First-principles data

| Formula | Symmetry | Case | Method | Remark | Result |
|---|---|---|---|---|---|
| Ti2CoCu | No. 99 | (110) surface, 6.4 Å thick film | PBEsol+DMFT | - | largest lasting moment of a d shell in the paramagnet 0.397 μB; largest instantaneous moment of a d shell 1.734 μB; mass enhancement of the quasiparticles 1.403 |
| VCoPtPd | No. 119 | neutral vacant cobalt site, simulation box of 32 atoms | GGA-PBEsol | doubtful | density of states within about 0.4 eV of the Fermi level 1.018 states/eV per atom; spin polarisation near the Fermi level -34.29 %; net spin moment of the cell 3.012 μB; largest spin moment on one atom 1.304 μB |